Calculated properties

## Ru3Ni in P-6m2, (11-20) surface, 4.0 Å film
HSE results
density of states within about 0.2 eV of the Fermi level: 0.712 states/eV per atom